DFT results

formula & space group & system & functional & result \\
\hline
Au₂GeSe₃ & Imm2 & - & rev-vdW-DF2 & minimum optical phonon frequency ω_min at the Γ point (imaginary modes negative) -25.61 cm⁻¹ \\
Rb₂Ca₂SbBi & P4mm & uniaxial [100] strain of -1.5% & r²SCAN & cell parameter along the c axis 8.635 Å; volumetric mass density 3.862 g cm⁻³; mean nearest-neighbour distance 3.373 Å; distance from rubidium to the closest atom in its first coordination shell 3.767 Å; distance from Rb to its farthest first-shell neighbor 4.869 Å; ⟨ε⊥⟩ 0.322 % \\